Computed values

WAlS$_4$ (space group Cmmm, orthorhombic) by r2SCAN+SOC => formation energy per atom -0.68 eV per atom
CaMg2H6 (space group P4/mmm), +0.8% biaxial strain in the (110) plane by DD-RSH-CAM => computed band gap 4.62 eV
Nb$_4$B$_2$SnTe (space group P-6m2, hexagonal), [11-20] axis strained uniaxially by +2.4% by MS-PBEl => average volume per atom 16.6 Å^3/atom
Au$_3$Ga$_2$B (space group Pmm2, orthorhombic), lattice parameters set to Ir$_3$Ga$_2$B values by r2SCAN => average nearest-neighbor distance 2.386 Å, average distance from the Au site to its first coordination shell 2.583 Å
ordered SiSe$_{1.5}$S$_{0.5}$ (space group C2, monoclinic) by PET-OMAD-S (machine-learned potential) => transverse sound velocity v$_t$ of the polycrystalline aggregate 1.914 km/s, Debye temperature (elastic) 217.7 K
PtPdNi$_2$Si$_2$ (space group P4mm, tetragonal), [001] axis strained uniaxially by +1.6% by PBEsol => DOS within ~0.2 eV of E$_F$ 0.173 states/eV per atom, orientationally averaged unscreened plasma frequency 3.546 eV, ħω_p,ab 3.719 eV, unscreened plasma frequency along c 3.172 eV, ρ × λ (directional average) 26.61 10⁻¹⁶ Ω m², ab-plane ρ × λ 24.20 10⁻¹⁶ Ω m²
Zr$_3$NbGa$_2$N$_2$ (space group P3m1, trigonal), lattice parameters set to Ti$_3$NbGa$_2$N$_2$ values by HSE06 => computed band gap 0.00 eV
RbAuC$_2$ (space group P4/mmm, tetragonal) by GW (G0W0 from r2SCAN) => computed band gap 3.68 eV
V$_2$Ga (space group I4/mmm, tetragonal) by AM05 => average volume per atom 13.4 Å^3/atom
KAlSi (space group P63/mmc) by PBEsol (remark: doubtful) => ε$_∞$ (isotropic average) 14.49, n$_∞$ (orientational average) 3.806
Ga$_4$GeBi$_2$Se (space group I-42m, tetragonal) by HSE06 => formation energy per atom -0.15 eV per atom
SrScCuTe$_3$ (space group Cmcm, orthorhombic) by r2SCAN (remark: without LO-TO splitting) => highest optical phonon frequency at Γ 221 cm⁻¹